Simulation summary

## NiCl$_2$ adsorbed on Ni-terminated δ-Ni$_2$Si(100) (axes b < a < c) precovered with 5.7 Cl per nm², 1.05 nm² cell
rev-vdW-DF2 results
remark: an adsorbed state may be short-lived; it may split as it lands
shortest bond from adsorbate Ni to surface Si: 2.30 Å
shortest bond from adsorbate Ni to surface Ni: 2.51 Å
shortest bond from adsorbate Cl to surface Ni: 2.30 Å
shortest bond from adsorbate Cl to surface Si: 2.53 Å
Ni-Cl bond length within the adsorbate: 2.34 Å